{"compound": "elemental silicon-I", "system": "Te_Si–O_i center, charge +1, spin 1/2, about Cs symmetry, nucleus: Si with 4 Si at 2.35 to 2.36 Å, 5.75 Å from the atom with the most spin, mean of 2 alike, the lower in isotropic coupling's size of 2 such", "method": "DD-PBE0 on HSE06 geometries", "remark": "probably depends on the cell's size; the isotropic part lacks core polarization", "²⁹Si isotropic hyperfine coupling constant [MHz]": -18.4, "anisotropic part b of the silicon-29 hyperfine interaction (where A∥ = a + 2b) [MHz]": -0.51}